DFT results

Compound	Space group	Case	Method	Formation energy [eV per atom]
GaxIn1−xTaO4 (x = 0.75)	No. 13	random alloy	r²SCAN	-2.66
CuxAg1−xGaSe2 (x = 0.625)	No. 122	random alloy	r²SCAN	-0.55